Relaxed structures from a DFT study of interstitial O at the Ga core of the Lomer edge dislocation in GaAs (F-43m)

They can include metastable forms and reference structures, such as a clean host or a free molecule. Learned potentials proposed many of the starting structures, and made any amorphous part.

The host after the guest has left (280 As and 280 Ga atoms), relaxed in r2SCAN:
560
Lattice="19.9079 -20.1493 -2.0116 19.9108 20.1493 1.9971 0 0 16.0337" pbc="T T T"
Ga 19.935 -18.003 -0.006
As 22.019 -16.558 -0.005
As 18.057 -16.515 -0.007
Ga 20.435 -12.258 -0.007
Ga 24.419 -12.275 -0.006
Ga 16.538 -12.149 -0.006
Ga 12.625 -11.983 -0.005
As 26.487 -10.856 -0.007
As 18.529 -10.768 -0.006
As 22.445 -10.815 -0.008
As 10.609 -10.678 -0.004
As 14.633 -10.684 -0.006
Ga 8.657 -6.666 -0.003
Ga 12.656 -6.682 -0.005
Ga 16.522 -6.583 -0.006
Ga 20.396 -6.51 -0.008
Ga 24.384 -6.467 -0.009
Ga 28.47 -6.368 -0.01
Ga 32.586 -6.372 -0.011
As 10.661 -5.38 -0.004
As 6.776 -5.183 -0.003
As 14.548 -5.223 -0.005
As 18.402 -5.086 -0.007
As 22.33 -5.038 -0.008
As 26.361 -4.971 -0.01
As 34.701 -4.972 -0.012
As 30.529 -4.848 -0.011
Ga 13.237 -1.257 -0.005
Ga 15.678 -1.145 -0.006
Ga 9.406 -0.98 -0.003
Ga 5.538 -0.779 -0.001
Ga 19.633 -0.773 -0.008
Ga 1.538 -0.734 0
Ga 23.702 -0.702 -0.009
Ga 37.321 -0.698 -0.013
Ga 27.803 -0.619 -0.01
Ga 33.227 -0.619 -0.012
Ga 10.727 -3.976 1.929
As 14.801 3.329 1.93
As 19.555 -19.406 1.998
Ga 18.278 -15.1 1.998
Ga 22.242 -15.138 2.001
As 20.314 -13.676 1.999
As 24.318 -13.718 2.004
As 16.463 -13.525 1.999
Ga 18.54 -9.378 1.999
Ga 22.461 -9.376 1.999
Ga 26.492 -9.374 1.999
Ga 30.519 -9.387 1.997
Ga 10.621 -9.332 1.996
Ga 14.633 -9.344 2.002
As 8.619 -8.005 2.001
As 12.633 -8.023 2
As 16.591 -7.955 1.998
As 20.484 -7.922 2.003
As 24.46 -7.922 1.998
As 28.509 -7.863 1.996
Ga 6.945 -3.768 1.957
Ga 18.266 -3.73 2.043
Ga 22.151 -3.603 1.994
Ga 26.226 -3.515 1.994
Ga 34.839 -3.518 1.993
Ga 30.529 -3.354 1.993
As 12.595 -2.518 2.01
As 8.945 -2.401 1.956
As 5.164 -2.182 2.002
As 20.078 -2.169 1.997
As 24.067 -2.117 1.995
As 37.004 -2.117 1.991
As 28.224 -2.018 1.994
As 32.833 -2.022 1.992
Ga 12.628 1.891 1.969
Ga 8.133 2.005 2.044
Ga 17.075 2.033 1.958
Ga 4.029 2.116 2.013
Ga 21.142 2.135 1.988
Ga 25.099 2.206 1.995
Ga 35.909 2.204 1.991
Ga 28.771 2.682 1.995
Ga 32.24 2.679 1.992
As 6.183 3.515 2.018
As 19.012 3.538 1.98
As 23.027 3.629 1.993
As 26.745 3.931 1.994
As 34.265 3.928 1.992
As 30.507 4.276 1.993
Ga 12.606 7.728 2
Ga 8.569 7.763 2.01
Ga 16.682 7.841 1.992
Ga 20.689 7.895 1.994
Ga 24.589 8.012 1.994
Ga 28.502 8.169 1.994
As 10.6 9.263 2.003
As 14.616 9.264 1.998
As 18.668 9.321 1.996
As 22.602 9.399 1.995
As 26.499 9.477 1.995
Ga 24.676 13.617 1.995
Ga 16.773 13.682 1.999
Ga 20.788 13.678 1.997
As 18.837 15.127 1.998
As 22.808 15.127 1.997
Ga 14.492 -3.938 2.076
As 16.27 -2.352 2.053
As 10.437 3.282 2.074
As 13.486 0.554 3.935
Ga 14.752 4.827 3.948
Ga 19.946 -18.004 4.002
As 22.039 -16.567 4
As 18.065 -16.517 4.001
Ga 20.436 -12.258 4.003
Ga 24.422 -12.272 4.008
Ga 16.538 -12.151 4.005
Ga 12.621 -11.983 4.004
As 26.488 -10.85 4.01
As 18.528 -10.769 4.003
As 22.445 -10.814 4.006
As 10.607 -10.674 4.002
As 14.631 -10.689 4.005
Ga 12.598 -6.684 4.005
Ga 8.671 -6.633 3.986
Ga 16.539 -6.618 4.021
Ga 20.406 -6.52 4.021
Ga 24.38 -6.46 3.999
Ga 28.47 -6.366 3.999
Ga 32.587 -6.372 3.997
As 10.653 -5.306 3.964
As 14.543 -5.3 4.05
As 6.78 -5.16 3.968
As 18.405 -5.107 4.043
As 22.325 -5.032 4.002
As 26.358 -4.968 3.999
As 34.702 -4.973 3.997
As 30.529 -4.847 3.997
Ga 9.475 -1.186 4.02
Ga 11.91 -1.249 4.015
Ga 15.717 -0.875 3.967
Ga 5.579 -0.797 4.016
Ga 19.688 -0.758 3.993
Ga 1.549 -0.737 4.01
Ga 23.717 -0.698 3.998
Ga 37.325 -0.698 3.996
Ga 27.808 -0.619 3.998
Ga 33.229 -0.619 3.997
As 7.777 0.548 4.009
As 3.685 0.701 4.011
As 17.546 0.687 3.992
As 21.572 0.744 3.997
As 25.609 0.82 3.999
As 35.426 0.815 3.995
As 29.268 1.346 3.998
As 31.756 1.342 3.996
Ga 6.369 4.944 4.027
Ga 18.843 4.98 3.981
Ga 22.827 5.05 3.996
Ga 26.661 5.306 3.998
Ga 34.359 5.3 3.996
Ga 30.511 5.576 3.997
As 12.618 6.227 4.006
As 8.518 6.29 4.035
As 16.733 6.356 3.975
As 20.779 6.459 3.992
As 24.645 6.63 3.997
As 28.5 6.835 3.998
As 32.523 6.833 3.996
Ga 14.639 10.756 4.001
Ga 18.684 10.773 3.998
Ga 22.621 10.8 3.997
Ga 26.524 10.826 3.998
As 16.68 12.22 4.002
As 20.672 12.249 3.999
As 24.58 12.237 3.994
As 12.631 12.281 4.005
Ga 23.018 16.538 4.002
Ga 19.03 16.557 4.003
As 21.118 18.007 4.001
Ga 10.527 4.748 4.065
As 19.555 -19.406 6.005
Ga 18.283 -15.103 6.006
Ga 22.255 -15.145 6.003
As 20.323 -13.685 6.002
As 24.341 -13.736 6.002
As 16.466 -13.529 6.007
Ga 18.54 -9.39 6.014
Ga 22.461 -9.377 6.012
Ga 26.485 -9.359 6.004
Ga 30.524 -9.385 6.002
Ga 10.604 -9.334 6.009
Ga 14.617 -9.343 6.008
As 8.615 -7.987 5.993
As 12.612 -8.025 6.009
As 16.589 -7.974 6.022
As 20.481 -7.929 6.022
As 24.452 -7.913 6.005
As 28.509 -7.86 6.002
Ga 10.629 -4.02 6.004
Ga 14.409 -3.892 6.015
Ga 6.869 -3.839 6.004
Ga 18.169 -3.645 6.006
Ga 22.127 -3.598 6.003
Ga 26.215 -3.514 6.002
Ga 34.834 -3.517 6.001
Ga 30.524 -3.355 6.002
As 8.815 -2.486 5.998
As 12.47 -2.529 6.019
As 5.134 -2.201 6.011
As 16.116 -2.23 6.005
As 20.045 -2.154 6.005
As 24.052 -2.116 6.004
As 36.996 -2.117 5.999
As 28.218 -2.019 6.003
As 32.828 -2.022 6.001
Ga 8.193 1.937 6.014
Ga 13.047 1.897 5.981
Ga 4.054 2.106 6.015
Ga 17.165 2.084 6
Ga 21.178 2.143 6.003
Ga 25.115 2.207 6.004
Ga 35.915 2.203 5.999
Ga 28.779 2.683 6.003
Ga 32.246 2.679 6.001
As 10.596 3.138 6.005
As 6.236 3.478 6.013
As 14.975 3.458 6.002
As 19.08 3.577 6.003
As 23.053 3.639 6.005
As 26.756 3.934 6.003
As 34.271 3.927 6
As 30.514 4.277 6.002
Ga 12.625 7.728 6.009
Ga 8.569 7.77 6.032
Ga 16.682 7.83 5.988
Ga 20.69 7.891 5.997
Ga 24.589 8.011 6.001
Ga 28.502 8.172 6
As 10.609 9.26 6.013
As 14.624 9.266 6.006
As 18.667 9.314 5.996
As 22.602 9.398 5.999
As 26.498 9.478 6.001
Ga 24.688 13.627 5.984
Ga 16.773 13.68 6.006
Ga 20.785 13.672 6.005
As 18.836 15.124 6.006
As 22.804 15.121 6.003
Ga 19.946 -18.005 8.009
As 22.039 -16.567 8.007
As 18.066 -16.518 8.009
Ga 20.44 -12.269 8.007
Ga 24.427 -12.279 8
Ga 16.532 -12.152 8.011
Ga 12.614 -11.983 8.012
As 26.489 -10.852 7.996
As 18.532 -10.785 8.009
As 22.451 -10.826 8.005
As 10.598 -10.675 8.013
As 14.623 -10.689 8.011
Ga 8.64 -6.665 8.014
Ga 12.595 -6.681 8.012
Ga 16.509 -6.589 8.011
Ga 20.372 -6.487 8.01
Ga 24.371 -6.459 8.008
Ga 28.465 -6.365 8.006
Ga 32.584 -6.372 8.005
As 10.621 -5.353 8.013
As 14.515 -5.253 8.012
As 6.743 -5.202 8.014
As 18.358 -5.054 8.01
As 22.312 -5.026 8.009
As 26.351 -4.968 8.007
As 34.698 -4.973 8.005
As 30.525 -4.847 8.006
Ga 9.421 -1.221 8.013
Ga 11.855 -1.244 8.013
Ga 5.569 -0.808 8.015
Ga 15.679 -0.838 8.011
Ga 1.546 -0.739 8.016
Ga 19.684 -0.749 8.01
Ga 23.717 -0.698 8.009
Ga 37.324 -0.698 8.003
Ga 27.808 -0.618 8.007
Ga 33.228 -0.619 8.005
As 7.765 0.545 8.015
As 13.484 0.531 8.012
As 3.683 0.699 8.016
As 17.546 0.687 8.01
As 21.575 0.744 8.009
As 25.611 0.819 8.009
As 35.426 0.815 8.003
As 29.27 1.345 8.006
As 31.758 1.342 8.005
Ga 10.601 4.648 8.013
Ga 6.4 4.923 8.014
Ga 14.812 4.904 8.012
Ga 18.874 5 8.011
Ga 22.841 5.057 8.011
Ga 26.667 5.308 8.007
Ga 34.36 5.3 8.005
Ga 30.512 5.577 8.006
As 8.569 6.24 8.014
As 12.64 6.222 8.013
As 16.78 6.399 8.011
As 20.803 6.477 8.011
As 24.656 6.639 8.01
As 28.504 6.839 8.006
As 32.524 6.833 8.005
Ga 14.644 10.756 8.012
Ga 18.677 10.759 8.01
Ga 22.622 10.801 8.001
Ga 26.524 10.837 7.999
As 16.682 12.219 8.011
As 20.666 12.241 8.008
As 24.578 12.245 7.993
As 12.634 12.281 8.013
Ga 22.994 16.533 8.01
Ga 19.019 16.555 8.011
As 21.101 18.005 8.01
As 19.556 -19.406 10.013
Ga 18.277 -15.102 10.013
Ga 22.243 -15.142 10.01
As 20.315 -13.681 10.013
As 24.32 -13.722 10.005
As 16.461 -13.528 10.015
Ga 18.542 -9.391 10.006
Ga 22.464 -9.382 10.003
Ga 26.491 -9.374 10.006
Ga 30.519 -9.387 10.006
Ga 10.605 -9.333 10.017
Ga 14.618 -9.343 10.014
As 8.616 -7.987 10.034
As 12.613 -8.024 10.015
As 16.591 -7.975 9.999
As 20.483 -7.931 9.997
As 24.458 -7.922 10.008
As 28.508 -7.862 10.008
Ga 10.629 -4.021 10.022
Ga 14.409 -3.893 10.009
Ga 6.869 -3.839 10.024
Ga 18.17 -3.645 10.014
Ga 22.127 -3.599 10.015
Ga 26.216 -3.514 10.011
Ga 34.833 -3.518 10.009
Ga 30.524 -3.355 10.01
As 8.816 -2.487 10.027
As 12.47 -2.53 10.006
As 5.134 -2.201 10.02
As 16.116 -2.23 10.017
As 20.046 -2.154 10.015
As 24.052 -2.116 10.013
As 36.996 -2.117 10.008
As 28.218 -2.019 10.011
As 32.828 -2.022 10.009
Ga 8.193 1.937 10.015
Ga 13.047 1.897 10.043
Ga 4.054 2.106 10.018
Ga 17.165 2.084 10.02
Ga 21.178 2.142 10.016
Ga 25.115 2.208 10.014
Ga 35.915 2.203 10.007
Ga 28.779 2.683 10.01
Ga 32.246 2.679 10.01
As 10.596 3.138 10.021
As 6.236 3.478 10.015
As 14.975 3.458 10.022
As 19.08 3.577 10.019
As 23.053 3.638 10.015
As 26.756 3.935 10.011
As 34.27 3.927 10.009
As 30.514 4.277 10.01
Ga 12.626 7.728 10.016
Ga 8.571 7.769 9.996
Ga 16.684 7.831 10.035
Ga 20.696 7.899 10.022
Ga 24.594 8.023 10.014
Ga 28.495 8.172 10.012
As 10.61 9.26 10.014
As 14.626 9.267 10.018
As 18.669 9.316 10.025
As 22.608 9.41 10.017
As 26.502 9.495 10.013
Ga 24.659 13.601 10.011
Ga 16.769 13.68 10.017
Ga 20.777 13.671 10.013
As 18.829 15.123 10.015
As 22.792 15.116 10.013
Ga 19.934 -18.004 12.017
As 22.019 -16.56 12.015
As 18.056 -16.516 12.018
Ga 20.434 -12.259 12.016
Ga 24.419 -12.276 12.012
Ga 16.537 -12.151 12.017
Ga 12.62 -11.983 12.021
As 26.487 -10.857 12.011
As 18.528 -10.769 12.018
As 22.445 -10.816 12.012
As 10.606 -10.674 12.023
As 14.63 -10.689 12.017
Ga 12.599 -6.683 12.019
Ga 8.672 -6.633 12.041
Ga 16.54 -6.619 12
Ga 20.407 -6.521 11.997
Ga 24.382 -6.465 12.014
Ga 28.469 -6.368 12.014
Ga 32.584 -6.372 12.014
As 14.545 -5.3 11.974
As 18.407 -5.108 11.977
As 22.328 -5.035 12.014
As 26.358 -4.97 12.015
As 34.7 -4.973 12.013
As 30.527 -4.848 12.014
Ga 11.91 -1.251 12.01
Ga 9.475 -1.186 12.006
Ga 5.58 -0.797 12.015
Ga 19.688 -0.758 12.027
Ga 1.549 -0.737 12.023
Ga 23.717 -0.698 12.019
Ga 37.325 -0.698 12.011
Ga 27.808 -0.619 12.016
Ga 33.228 -0.619 12.013
As 7.777 0.548 12.021
As 3.685 0.701 12.022
As 17.546 0.687 12.028
As 21.572 0.743 12.021
As 25.609 0.82 12.018
As 35.426 0.814 12.011
As 29.268 1.346 12.015
As 31.756 1.342 12.014
Ga 10.528 4.747 11.962
Ga 6.37 4.941 12.004
Ga 18.845 4.982 12.038
Ga 22.828 5.053 12.021
Ga 26.66 5.307 12.017
Ga 34.356 5.3 12.014
Ga 30.508 5.577 12.014
As 12.619 6.227 12.018
As 8.518 6.289 11.993
As 16.734 6.357 12.047
As 20.781 6.463 12.027
As 24.646 6.635 12.016
As 28.498 6.838 12.016
As 32.519 6.833 12.014
Ga 14.639 10.756 12.023
Ga 18.684 10.774 12.024
Ga 22.626 10.808 12.026
Ga 26.525 10.838 12.025
As 16.679 12.22 12.022
As 20.671 12.25 12.021
As 24.582 12.249 12.032
As 12.63 12.281 12.021
Ga 22.994 16.533 12.016
Ga 19.019 16.556 12.019
As 21.101 18.005 12.018
As 10.654 -5.306 12.062
As 6.782 -5.158 12.061
Ga 15.717 -0.875 12.055
As 13.485 0.554 12.088
Ga 14.753 4.828 12.075
Ga 14.493 -3.938 13.947
As 19.547 -19.403 14.023
Ga 18.276 -15.1 14.022
Ga 22.239 -15.14 14.021
As 20.313 -13.677 14.022
As 24.318 -13.721 14.02
As 16.462 -13.525 14.023
Ga 18.54 -9.378 14.022
Ga 22.46 -9.377 14.019
Ga 26.491 -9.375 14.019
Ga 30.517 -9.387 14.018
Ga 10.62 -9.332 14.029
Ga 14.632 -9.343 14.02
As 8.618 -8.005 14.026
As 12.633 -8.023 14.024
As 16.591 -7.955 14.024
As 20.484 -7.922 14.017
As 24.459 -7.923 14.019
As 28.507 -7.863 14.019
Ga 18.266 -3.731 13.977
Ga 22.152 -3.605 14.022
Ga 26.226 -3.516 14.02
Ga 34.838 -3.517 14.017
Ga 30.528 -3.355 14.019
As 12.596 -2.519 14.015
As 16.271 -2.352 13.969
As 5.165 -2.18 14.029
As 20.079 -2.171 14.022
As 24.068 -2.118 14.021
As 37.003 -2.117 14.016
As 28.224 -2.019 14.02
As 32.832 -2.022 14.017
Ga 8.134 2.003 13.986
Ga 4.029 2.115 14.02
Ga 21.143 2.136 14.029
Ga 25.099 2.206 14.022
Ga 35.909 2.203 14.015
Ga 28.77 2.683 14.018
Ga 32.239 2.68 14.019
As 10.438 3.282 13.952
As 6.184 3.513 14.012
As 19.012 3.54 14.039
As 23.028 3.631 14.024
As 26.744 3.932 14.02
As 34.264 3.927 14.018
As 30.506 4.277 14.018
Ga 12.606 7.728 14.025
Ga 8.569 7.763 14.017
Ga 16.683 7.841 14.031
Ga 20.689 7.897 14.026
Ga 24.588 8.012 14.022
Ga 28.501 8.172 14.021
As 10.6 9.263 14.023
As 14.616 9.264 14.026
As 18.668 9.322 14.027
As 22.602 9.401 14.024
As 26.498 9.478 14.021
Ga 24.69 13.63 14.041
Ga 16.772 13.682 14.025
Ga 20.787 13.677 14.025
As 18.835 15.125 14.024
As 22.806 15.124 14.025
Ga 10.727 -3.976 14.097
Ga 6.946 -3.767 14.072
As 8.946 -2.4 14.07
Ga 12.628 1.889 14.055
Ga 17.076 2.033 14.061
As 14.801 3.329 14.093
As 11.756 0.606 16.03
As 17.42 0.569 16.026
As 3.658 0.722 16.034
As 7.68 0.674 16.032
As 21.534 0.724 16.025
As 25.596 0.818 16.025
As 35.422 0.815 16.02
As 29.263 1.347 16.023
As 31.751 1.34 16.022
Ga 10.524 4.718 16.03
Ga 6.366 4.936 16.032
Ga 14.759 4.864 16.028
Ga 18.842 4.99 16.027
Ga 22.824 5.052 16.026
Ga 26.659 5.306 16.024
Ga 34.357 5.301 16.021
Ga 30.509 5.576 16.023
As 12.607 6.226 16.029
As 8.519 6.276 16.03
As 16.739 6.374 16.028
As 20.78 6.464 16.027
As 24.644 6.63 16.025
As 28.499 6.835 16.024
As 32.521 6.833 16.022
Ga 14.637 10.756 16.029
Ga 18.683 10.774 16.028
Ga 22.62 10.801 16.027
Ga 26.524 10.826 16.025
As 16.678 12.221 16.029
As 24.58 12.237 16.03
As 12.629 12.281 16.03
As 20.672 12.25 16.028
Ga 23.019 16.539 16.026
Ga 19.03 16.558 16.027
As 21.119 18.008 16.027
